DFT results

crystal	space group	system	method	remark	result
B<sub>2</sub>NP	R3m, #160	(11-20) surface plane, 4.4 Å film	PBEsol	-	N(E) within ~0.2 eV of E<sub>F</sub> 0.117 states/eV per atom
TaMo6	R-3m	-	PBEsol	-	volume per atom 15.6 Å3/atom
Y5SnS4	I4/m	(110) surface, 12.5 Å film	r2SCAN	-	work function φ 2.14 eV
Ag<sub>7</sub>Pd<sub>5</sub>	C2/m, #12	-	PBEsol	-	calculated energy gap 0.00 eV
Bi<sub>2</sub>BaF<sub>12</sub>	P-1, #2	neutral vacant fluorine site (site 5 of 6), 30-atom cell	SCAN0	-	total magnetic moment per cell 1 μ_B; largest single-site spin moment (m<sub>max</sub>) 0.229 μ_B
WTaSi<sub>4</sub>	C2/m, #12	neutral vacant silicon site (next to 5 Si, 2 Ta and 3 W), 36-atom cell, from the pure elements	r²SCAN-L	doubtful: it includes the strain energy of another functional's geometry	energy of formation 2.40 eV
Hf<sub>3</sub>PTe<sub>3</sub>	P2<sub>1</sub>/m, #11	-	vdW-DF-cx	-	N(E) within ~0.4 eV of E<sub>F</sub> 0.377 states/eV per atom
AgAuMg<sub>2</sub>	Fm-3m, #225	-	LDA	doubtful: it includes the strain energy of another functional's geometry	formation energy from the elements -0.46 eV/atom